{"compound": "orthorhombic K3MoN3", "space_group": "Cmcm", "method": "DFT (r2SCAN)", "density [g/cm³]": 3.07, "energy above competing phases [meV/atom]": -37, "cohesive energy [eV/atom]": 3.75}
{"compound": "Bi2Mg9Te6", "space_group": "C2", "method": "r2SCAN+rVV10", "calculated least direct gap [eV]": 1.94}
{"compound": "orthorhombic Ni3Cu3Te", "space_group": "Amm2", "method": "DFT (r2SCAN)", "density [g/cm³]": 8.89, "energy above competing phases [meV/atom]": 52, "cohesive energy [eV/atom]": 3.99, "states at Fermi level [per eV per atom]": 0.69}
{"compound": "triclinic CuNi9O10", "space_group": "P-1", "method": "r2SCAN+U", "density [g/cm³]": 6.80, "energy above competing phases [meV/atom]": 20}
{"compound": "(101)-oriented triclinic AuRe3Se4 surface", "space_group": "P-1", "method": "r2SCAN+rVV10", "surface energy [J/m²]": 0.47}
{"compound": "trigonal Cr2WSe5", "space_group": "P-3", "method": "r2SCAN+rVV10", "formation energy [eV per atom]": -0.70}
{"compound": "LiYFe2Te4", "space_group": "P2/m", "method": "DFT (r2SCAN)", "calculated band gap [eV]": 0.41}
{"compound": "NbTeF2", "space_group": "P-1", "method": "r2SCAN+rVV10", "density [g/cm³]": 5.88, "energy above competing phases [meV/atom]": 43, "cohesive energy [eV/atom]": 4.97}
{"compound": "tetragonal V2Fe4ZnSi", "space_group": "P4/mmm", "method": "DFT (r2SCAN)", "net magnetic moment [μB per atom]": 0.00}
{"compound": "Nb2FeC", "space_group": "P63/mmc", "method": "DFT (PBEsol)", "formation energy [eV per atom]": -0.19}
{"compound": "orthorhombic AlVO4", "space_group": "C2221", "system": "spin-restricted", "method": "DFT (r2SCAN)", "formation energy [eV per atom]": -2.82}
{"compound": "rhombohedral Lu2Cr6MoN9", "space_group": "R-3", "method": "hybrid DFT (HSE06)", "largest atomic moment [μB]": 2.47, "magnetisation [T]": 0.00}